Simulation summary

* polar orthorhombic (Pca21) ZrO2 with Ti on 6.25% of the cation sites, clamped to the polar phase's (111) plane at 0% biaxial strain, in its own lowest orientation, one quasi-random Zr30Ti2O64 cell: r2SCAN+rVV10 effective coordination number of titanium 5.7, d_mean(Ti), bond length 2.006 Å, effective coordination number of zirconium 6.7, d_mean(Zr), bond length 2.143 Å, effective coordination number of oxygen 3.4, d_mean(O), bond length 2.131 Å
* SrTiO3 crystallized in a perovskite lattice, (001) film at +3% biaxial strain, space group Ima2: r2SCAN+rVV10 (remark: not checked against measurements) Ti effective coordination number 5.2, largest deviation of Ti from its ideal lattice site 0.20 Å, largest deviation of O from its ideal lattice site 0.19 Å
* HfO2 in the tetragonal P42/nmc phase with 6.25% titanium substitution on the cation sublattice, lattice-matched to the polar phase's (001) plane under -2% biaxial strain, own minimum-energy orientation, cation disorder from a single Hf30Ti2O64 SQS: r2SCAN+rVV10 (remark: the tetragonal cell is distorted, and is tetragonal only on average) effective coordination number of titanium 4.6, d_mean(Ti), bond length 1.896 Å, effective coordination number of hafnium 6.5, d_mean(Hf), bond length 2.113 Å, effective coordination number of oxygen 3.2, d_mean(O), bond length 2.099 Å